## clean TiN(100), reaction [C4H9S]* + WOCl4 → Cl* + [C4H9S]WOCl3 at a full inhibitor layer of butanethiol (bound by BuSH → C4H9S* + ½ H2; 5.6 per nm²), in-plane cell area 1.78 nm², pressure of the gas 10 Pa
transition-state theory on r2SCAN+rVV10 results
remark: not checked against measurements; from a constrained structure, not a true saddle; the reference layer relaxed to a lower form; the top may be a constrained point on the way into the layer; with estimated vibrations
base-10 logarithm of the reactive sticking coefficient, 400 °C: -14.2

## bare Mo(110), reaction MoF6 → MoF4* + F* + F* at a full inhibitor layer of trimethoxy(propyl)silane (bound by Si(nPr)(OMe)3 → SiC5H13O2* + CH2O* + ½ H2; 2.0 per nm²), less one molecule per cell,, 1.54 nm² cell, gas at 10 Pa
transition-state theory on rev-vdW-DF2//r2SCAN+rVV10 results
remark: not checked against measurements; an upper limit; with estimated vibrations
base-10 logarithm of the reactive sticking coefficient, 400 °C: 0.0

## OH-terminated amorphous HfO2 (6.7 OH nm⁻²), reaction [C4H9S]* + Y(MeCp)3 → MeCp* + [C4H9S]Y(MeCp)2 (Y(MeCp)3 = tris(methylcyclopentadienyl)yttrium) at a full inhibitor layer of butanethiol (bound by BuSH + OH* → C4H9S* + H2O; 3.3 per nm²), in-plane cell area 1.19 nm², pressure of the gas 10 Pa
transition-state theory on optB88-vdW//r2SCAN+rVV10 results
remark: not checked against measurements; from a constrained structure, not a true saddle; one patch of a glass that a learned potential made; with estimated vibrations
base-10 logarithm of the reactive sticking coefficient, 250 °C: -10.2